Calculated properties

crystal & symmetry & system & method & remark & E$_{form}$ [eV/atom] \\
\hline
BaSrPCl & R3m & - & GGA-PBEsol & - & -1.70 \\
Au$_3$AgIn$_3$Sn$_2$ & C222$_1$ & - & SevenNet-0 (machine-learned potential) & - & -0.19 \\
Ta$_3$Ru$_3$GeSi$_2$ & P$\bar{6}$2m & - & r²SCAN & - & -0.57 \\
Ag$_2$Ga$_2$STe$_3$ & Pm & P1 ordered phase, 50% dissimilar pairs & DFT-LDA & doubtful: it includes the strain energy of another functional's geometry & -0.13 \\
WPdTe$_3$Se & P3m1 & - & HSE & doubtful: it includes the strain energy of another functional's geometry & -0.04 \\
AlBNAs & P3m1 & - & r²SCAN & - & -0.43 \\
Rh4Sb4SeS3 & R3 & - & rSCAN & doubtful: it includes the strain energy of another functional's geometry & -0.64 \\
VTaCS$_2$ & P3m1 & - & mBEEF & doubtful: it includes the strain energy of another functional's geometry & -0.82 \\
Ba$_5$Bi$_2$OSe & P4/mmm & - & GGA-PBEsol & - & -1.59 \\
HfCr$_6$P$_4$ & P$\bar{6}$m2 & - & DFT-LDA & doubtful: it includes the strain energy of another functional's geometry & -0.65 \\
MgSnF$_6$ & P312 & - & PET-MAD-S 1.6 (machine-learned potential) & - & -3.17 \\
Na$_4$Ta$_3$NbO$_{12}$ & Im$\bar{3}$m & - & HSE & - & -2.72 \\